Simulation summary

At the DFT (r2SCAN) level, Cd on Ga's site at the Ga core of the 90° Shockley partial in GaSb in F-43m (Burgers vector 1/6⟨112⟩, line along ⟨110⟩, glide plane (111), core structure: glide set, with the double-period reconstruction, one defect per 17.3 Å of line) shows a distance from Cd to its nearest atom (in the bulk, charge -1) of 2.75 Å and a Löwdin charge of Cd (in the bulk, charge -1) of 1.20 e.